Compound & Functional & Remark & Result \\
\hline
individual Cu ad-atom on Cu(111) whose topmost layer has one in four atoms replaced by Pd & RPBE & not checked against measurements; the added element's arrangement is assumed & hopping diffusion barrier in the easiest direction 0.110 eV \\
isolated Ge adatom on Ru(0001) & PBEsol & the same calculation in r2SCAN+rVV10 missed its lab check on barriers & hopping diffusion barrier in the easiest direction 0.226 eV \\
isolated Zn adatom on Mo(110) & r²SCAN+rVV10 & this method missed its lab check on barriers & hopping diffusion barrier in the easiest direction 0.267 eV \\
a single Ru adatom on Ta(110) under 1.5% of biaxial tension & RPBE & not checked against measurements & hopping diffusion barrier in the easiest direction 0.669 eV \\
a single Ag adatom on one layer of pseudomorphic Ag on Pt(111) & RPBE & not checked against measurements; the added element's arrangement is assumed & hopping diffusion barrier in the easiest direction 0.040 eV \\
isolated Ir adatom on strained Ti(0001) (in-plane ε$_{xx}$ = ε$_{yy}$ = −1.5%) & r²SCAN+rVV10 & not checked against measurements & hopping diffusion barrier in the easiest direction 0.289 eV \\
isolated Ta adatom on Ir(111) & r²SCAN+rVV10 & this method missed its lab check on barriers & hopping diffusion barrier in the easiest direction 0.580 eV \\
single Cu adatom on a coherently strained Ir bilayer on a substrate of Rh(111) & r²SCAN+rVV10 & not checked against measurements; the program warned about an electronic state; the slab's magnetism may be an artefact; the added element's arrangement is assumed & hopping diffusion barrier in the easiest direction 0.157 eV \\
one Ir adatom on unpassivated Ge(100) with buckled Ge–Ge dimers in a p(2×2) arrangement & r²SCAN+rVV10 in VASP & this method missed its lab check on barriers; a lower site may have been missed; the adatom is metastable, as it's lower once it enters or rearranges the surface; it may sink or react before it hops & hopping diffusion barrier in the easiest direction 0.969 eV \\
single ruthenium adatom on Co(0001) whose surface layer is a quarter Pd & RPBE & not checked against measurements; the added element's arrangement is assumed & hopping diffusion barrier in the easiest direction 0.871 eV; barrier for exchange with a surface atom 1.422 eV \\
isolated Cu adatom on one Pd layer pseudomorphic with W(110) & r²SCAN+rVV10 & not checked against measurements; the added element's arrangement is assumed & hopping diffusion barrier in the easiest direction 0.285 eV \\
a single In adatom on monolayer MoS2 & r²SCAN+rVV10 & this method missed its lab check on barriers; the saddle is unconfirmed; may depend on the cell and k-mesh & hopping diffusion barrier in the easiest direction 0.110 eV \\
single magnesium adatom on bare TiN(111) ending in Ti & rev-vdW-DF2 & the same calculation in r2SCAN+rVV10 missed its lab check on barriers; the program warned about an electronic state & hopping diffusion barrier in the easiest direction 0.050 eV \\
single manganese adatom supported on monolayer HfS$_{2}$ in the 1T phase & HSE06//r²SCAN+rVV10 & the same calculation in r2SCAN+rVV10 missed its lab check on barriers; the program warned about an electronic state; may depend on the cell and k-mesh & hopping diffusion barrier in the easiest direction 0.516 eV \\
one H atom adsorbed on the Ta-terminated side of a clean θ-TaN(0001) slab & RPBE & the same calculation in r2SCAN+rVV10 missed its lab check on barriers & hopping diffusion barrier in the easiest direction 0.339 eV \\
isolated Cu adatom on the bare MgO(100) surface & PBEsol & the same calculation in r2SCAN+rVV10 missed its lab check on barriers & hopping diffusion barrier in the easiest direction 0.528 eV \\
isolated P adatom on the bare InP(110) surface & HSE06//r²SCAN+rVV10 & the same calculation in r2SCAN+rVV10 missed its lab check on barriers & hopping diffusion barrier in the easiest direction 0.742 eV; hopping diffusion barrier in the second easiest direction 0.940 eV \\
isolated W adatom on Cl-passivated Si(111) with one Cl per top-layer Si atom & r²SCAN+rVV10 & this method missed its lab check on barriers; may depend on the cell and k-mesh; assumes that the spin changes freely along the path & hopping diffusion barrier in the easiest direction 1.987 eV \\
isolated Au adatom on the clean (010) surface of NiSi (space group Pnma, shortest axis b) & rev-vdW-DF2 & the same calculation in r2SCAN+rVV10 missed its lab check on barriers; the thin slab distorts; the surface is metastable, as it has a lower form & hopping diffusion barrier in the easiest direction 0.146 eV; hopping diffusion barrier in the second easiest direction 1.120 eV \\
a single Si adatom on bare tetragonal W2N(001), of the β-Mo2N type & r²SCAN+rVV10 & this method missed its lab check on barriers; the slab's magnetism may be an artefact; the surface is metastable, as it has a lower form & hopping diffusion barrier in the easiest direction 1.728 eV \\
isolated Cu adatom on clean m-HfO$_{2}$($\bar{1}$11) & PBEsol & the same calculation in r2SCAN+rVV10 missed its lab check on barriers & hopping diffusion barrier in the easiest direction 0.602 eV \\